Computed values

formula	symmetry	case	functional	computed minimum vertical band gap [eV]
GaAl₅P₄Sb₂	Cm	using the GaAl₅P₄As₂ cell parameters	HSE06@PBE	1.275
NaAuSe	Cmcm	-	BEEF-vdW	1.963
Cd₃BeSeTe₃	P3m1	-	evGW0@r2SCAN	1.722
Mg5SnS4Te2	P3m1	on the lattice of Mg5ZnS4Te2	HSE06	2.236